Relaxed structures from a DFT study of the reaction IrCl(CO)3* + H* → Ir(CO)3* + HCl* on Al/Ir-terminated IrAl(110) precovered with 7.8 H per nm²

They can include metastable forms and reference structures, such as a clean host or a free molecule. Learned potentials proposed many of the starting structures, and made any amorphous part.

A slab (Al32H8Ir32), relaxed in rev-vdW-DF2 with the first 32 atoms held:
72
Lattice="10.4141 0 0 -3.4714 9.8185 0 0 0 25" pbc="T T F"
Ir 0.868 1.227 6
Al 3.471 1.227 6
Ir 6.075 1.227 6
Al 8.678 1.227 6
Al 0 3.682 6
Ir 2.603 3.682 6
Al 5.207 3.682 6
Ir 7.81 3.682 6
Ir -0.868 6.136 6
Al 1.736 6.136 6
Ir 4.339 6.136 6
Al 6.943 6.136 6
Al -1.736 8.591 6
Ir 0.868 8.591 6
Al 3.471 8.591 6
Ir 6.075 8.591 6
Al 0 0 8.126
Ir 2.603 0 8.126
Al 5.207 0 8.126
Ir 7.81 0 8.126
Ir -0.868 2.455 8.126
Al 1.736 2.455 8.126
Ir 4.339 2.455 8.126
Al 6.943 2.455 8.126
Al -1.736 4.909 8.126
Ir 0.868 4.909 8.126
Al 3.471 4.909 8.126
Ir 6.075 4.909 8.126
Ir -2.603 7.364 8.126
Al 0 7.364 8.126
Ir 2.603 7.364 8.126
Al 5.207 7.364 8.126
Ir 6.103 1.212 10.195
Ir 2.578 3.708 10.201
Al 5.204 3.687 10.247
Ir 7.853 3.65 10.235
Ir -0.885 6.142 10.204
Ir 4.307 6.155 10.209
Ir 0.847 8.613 10.237
Ir 6.067 8.587 10.209
Ir 0.881 1.222 10.269
Al 8.695 1.22 10.284
Al 3.489 1.255 10.279
Al 0.004 3.68 10.281
Al 1.729 6.146 10.276
Al 6.915 6.11 10.27
Al -1.737 8.592 10.284
Al 3.471 8.582 10.273
Ir 4.397 2.494 12.267
Ir 0.903 4.896 12.343
Ir 6.065 4.851 12.27
Ir 2.628 7.346 12.334
Ir 7.823 7.308 12.343
Ir 4.373 9.779 12.346
Ir 2.639 0.005 12.396
Al 5.269 0.027 12.431
Ir -0.838 2.439 12.402
Al 1.821 2.51 12.435
Al 0.003 7.308 12.434
Al 6.926 9.73 12.429
Al 6.939 2.414 12.484
Al -1.724 4.925 12.453
Al 5.225 7.327 12.515
Al 3.489 4.911 12.574
H 1.835 0.591 13.689
H -0.038 1.874 13.699
H 8.749 3.029 13.684
H 0.01 9.267 13.678
H 2.084 7.733 13.824
H 7.56 0.134 13.933
H 0.505 5.201 13.89
H 7.559 7.436 13.938
